TiRu2IrAl2 (space group #65) by PBEsol → density of electronic states g(E) within roughly 0.2 eV on either side of the Fermi level 0.377 states/eV per atom, shear modulus (VRH average) 122.6 GPa, modulus of elasticity (Hill average) 313.2 GPa, Drude plasma energy ħω_p averaged over directions 4.634 eV, direction-averaged ρλ 13.96 10⁻¹⁶ Ω m², Poisson's ratio (Voigt–Reuss–Hill average) 0.277
ZrRhNiCu (space group #47), +4.5% [001] uniaxial strain by PBEsol → density of electronic states g(E) within roughly 0.2 eV on either side of the Fermi level 0.197 states/eV per atom, mean carrier speed at the Fermi energy 3.998 10⁵ m/s, energy relative to the unstrained structure 15.29 meV atom⁻¹, uniaxial tensile stress (negative in compression) 8.225 GPa
HfRhCuSi2 (space group #119) by LDA (VWN) → density of electronic states g(E) within roughly 0.2 eV on either side of the Fermi level 0.446 states/eV per atom
Y3CuZn2 (space group P-3m1), on the lattice of Y3AuZn2 by HSE12s → density of electronic states g(E) within roughly 0.2 eV on either side of the Fermi level 0.727 states/eV per atom
LaCuAl2Ga (space group #107), (001) biaxial strain, ε = +3% by HSE06 → density of electronic states g(E) within roughly 0.2 eV on either side of the Fermi level 0.254 states/eV per atom, energy relative to the unstrained structure 15.35 meV atom⁻¹, average in-plane stress (tensile positive) 3.900 GPa
BaNiSn2 (space group R-3m), on the lattice of BaPdSn2 by PBEsol → density of electronic states g(E) within roughly 0.2 eV on either side of the Fermi level 0.430 states/eV per atom, mean carrier speed at the Fermi energy 5.301 10⁵ m/s, Drude plasma energy ħω_p averaged over directions 3.652 eV, in-plane Drude plasma frequency 4.048 eV, Drude plasma frequency for light polarized along c 2.691 eV, direction-averaged ρλ 22.21 10⁻¹⁶ Ω m²
CuAg2Sn (space group #139) by TM → density of electronic states g(E) within roughly 0.2 eV on either side of the Fermi level 0.273 states/eV per atom
Pd2AuIn3 (space group #164) by PBEsol → density of electronic states g(E) within roughly 0.2 eV on either side of the Fermi level 0.256 states/eV per atom
HfNb3C4 (space group #221) by WC → density of electronic states g(E) within roughly 0.2 eV on either side of the Fermi level 0.322 states/eV per atom
AgCu2Ga (space group #187), using the AgCu2Al cell parameters by optB88-vdW → density of electronic states g(E) within roughly 0.2 eV on either side of the Fermi level 0.214 states/eV per atom, mean carrier speed at the Fermi energy 10.13 10⁵ m/s
TaAu (space group #123), using the TaPt cell parameters by TPSS → density of electronic states g(E) within roughly 0.2 eV on either side of the Fermi level 0.701 states/eV per atom, mean carrier speed at the Fermi energy 6.219 10⁵ m/s
Ta2Ru (space group #164) by r2SCAN → density of electronic states g(E) within roughly 0.2 eV on either side of the Fermi level 0.353 states/eV per atom, Drude plasma energy ħω_p averaged over directions 4.596 eV, in-plane Drude plasma frequency 4.462 eV, Drude plasma frequency for light polarized along c 4.853 eV, direction-averaged ρλ 15.07 10⁻¹⁶ Ω m², ρ0λ within the basal plane 16.28 10⁻¹⁶ Ω m²
ScAuZnIn (space group #216) by r2SCAN → density of electronic states g(E) within roughly 0.2 eV on either side of the Fermi level 0.302 states/eV per atom, mean carrier speed at the Fermi energy 8.420 10⁵ m/s, Drude plasma energy ħω_p averaged over directions 5.614 eV, direction-averaged ρλ 14.07 10⁻¹⁶ Ω m²
Ag2InSn (space group #38) by HSE06 → density of electronic states g(E) within roughly 0.2 eV on either side of the Fermi level 0.253 states/eV per atom, mean carrier speed at the Fermi energy 10.75 10⁵ m/s
SrCuGaN (space group P4/nmm) by PBEsol (remark: doubtful) → density of electronic states g(E) within roughly 0.2 eV on either side of the Fermi level 0.284 states/eV per atom
Au3Cu (space group #221), (110) biaxial strain, ε = +1% by r2SCAN (remark: doubtful: the k-mesh, or the interpolation on it, may be too coarse) → density of electronic states g(E) within roughly 0.2 eV on either side of the Fermi level 0.314 states/eV per atom, mean carrier speed at the Fermi energy 9.074 10⁵ m/s